DFT results

Calculations on Ti$_3$Zr$_3$CN$_2$ [P31m] (1/1 superlattice) with HSE06 hybrid DFT (remark: doubtful) yield a formation energy per atom of -1.09 eV atom⁻¹.
With mBEEF, we obtain for GaInO2 [R-3m] (remark: doubtful: it includes the strain energy of another functional's geometry) a formation energy per atom of -1.29 eV atom⁻¹.
With DFT (PBEsol), we obtain for Ga$_2$In$_2$P$_2$AsSb [C2] (1/1 superlattice) a formation energy per atom of -0.19 eV atom⁻¹.
Calculations on Ir$_3$Ru$_3$V$_2$ [R-3m] (2/2 superlattice) with r2SCAN meta-GGA yield a formation energy per atom of -0.33 eV atom⁻¹.
With r2SCAN meta-GGA, we obtain for BaCaMg4Sb4 [Cmme] (2 + 2 superlattice) a formation energy per atom of -0.79 eV atom⁻¹.
Calculations on Pt$_2$Rb$_3$CsSb$_4$ [Amm2] with DFT (PBEsol) yield a formation energy per atom of -0.45 eV atom⁻¹.
With DFT-LDA, we obtain for GaAlAg$_2$O$_4$ [P-6m2] (2/2 superlattice) (remark: doubtful: it includes the strain energy of another functional's geometry) a formation energy per atom of -1.86 eV atom⁻¹.
With PET-MAD-S 1.6 (machine-learned potential), we obtain for MoSe$_2$F [R-3m] (remark: doubtful: the cell's symmetry or starting geometry may have kept it from a lower structure) a formation energy per atom of -0.60 eV atom⁻¹.